Formula & Space group & System & Theory & Remark & γ_surf [J/m2] \\
\hline
CaLaAgTe3 & P21/m & (010) surface, 8.7 Å film & MACE-MPA-0+D3(BJ) (machine-learned potential) & - & 0.9 \\
rhombohedral Ba2NiP & R3m & (11-20) surface plane, slab thickness = 8.2 Å & PET-OMat-S (machine-learned potential) & - & 0.4 \\
IrBiSb & P21/c & (100) surface, 6.1 Å film & r2SCAN+SOC & doubtful: it includes the strain energy of another functional's geometry & 0.8 \\
orthorhombic Mn6Ga5Al & Cmmm & (010) surface plane, slab thickness = 5.7 Å & PBEsol & - & 1.8 \\
orthorhombic TiIrGe & Pnma & (010) surface plane, slab thickness = 7.9 Å & r2SCAN+rVV10 & doubtful: it includes the strain energy of another functional's geometry & 2.3 \\
hexagonal Au5Al & P-62m & (10-10) surface plane, slab thickness = 12.9 Å & r2SCAN & doubtful: it includes the strain energy of another functional's geometry & 1.0 \\
orthorhombic CaCuAl & Pnma & (100) surface plane, slab thickness = 14.0 Å & r2SCAN+D3(BJ)-ATM & - & 1.3 \\
monoclinic ordered In0.25Al0.75Sb & Cm & (010) surface plane, slab thickness = 4.4 Å & PET-OMat-S (machine-learned potential) & - & 0.4 \\
tetragonal LiAg3Cl4 & I-42m & (100) surface plane, slab thickness = 8.7 Å & MACE-MPA-0+D3(BJ) (machine-learned potential) & - & 0.4 \\
cubic AmP & Fm-3m & (110) surface plane, slab thickness = 6.0 Å & HSEsol & doubtful: it includes the strain energy of another functional's geometry & 1.1 \\
Ru3CuAl8 & Immm & (010) surface, 4.2 Å film & r2SCAN+SOC & doubtful: it includes the strain energy of another functional's geometry & 1.7 \\
monoclinic Mo2Rh2Pt5 & C2/m & (100) surface plane, slab thickness = 8.2 Å & HSE12s & doubtful: it includes the strain energy of another functional's geometry & 2.3 \\
α-Gd2S3 & - & (001) surface plane, slab thickness = 7.5 Å & PBEsol+SOC & - & 0.9 \\
TmSeO3Cl & Pnma & (010) surface, 10.3 Å film & PBEsol & - & 0.4 \\
YVO3 & Pnma & (100) surface, 5.6 Å film & r2SCAN & - & 1.5 \\
hexagonal ScNi3Ga2 & P63/mmc & (10-10) surface plane, slab thickness = 3.5 Å & MACE-MPA-0 (machine-learned potential) & - & 1.6 \\